Computed values

According to r²SCAN-D4//ωB97X-D3(BJ), dissociative electron capture by gaseous MoCl₅(NCO) to give MoCl₄(NCO) + Cl⁻ (remark: not checked against measurements) has a thermochemical threshold energy at 0 K of -1.77 eV.
At the ωB97M-V//ωB97X-D3(BJ) level, the gas-phase dissociative electron attachment e⁻ + GeMeI3 → GeI3 + CH3⁻ (remark: not checked against measurements) shows a thermochemical threshold energy at 0 K of 2.93 eV.